Calculated properties

- non-crystalline In–Ga–Zn oxide with [In]:[Ga]:[Zn] = 1:1:4, O atom (bonded to 1 Ga and 3 Zn; 2.68 Å from the defect) at an O vacancy holding two H (charge 0; as two H on metals; the missing O was bonded to 2 Ga and 1 Zn; nearest metals Zn at 1.9 Å, Ga at 1.9 Å, Ga at 2.1 Å, Ga at 3.0 Å and Ga at 3.1 Å): LAK on r2SCAN geometries (remark: such values missed their lab check; a learned potential made the glass; includes a lasting rearrangement of the glass) NQCC C_Q for ¹⁷O 1.83 MHz
- amorphous In-Ga-O with In:Ga = 1:5, O atom (bonded to 1 In and 2 Ga; 3.92 Å from the defect) at interstitial H (charge -1; as H on metal; nearest metals Ga at 1.6 Å, In at 2.5 Å, Ga at 3.0 Å, Ga at 3.2 Å and Ga at 3.5 Å): r2SCAN (remark: such values missed their lab check; a learned potential made the glass; usually not the lowest form at this charge) NQCC C_Q for ¹⁷O 6.34 MHz, asymmetry parameter of the nuclear quadrupole interaction 0.16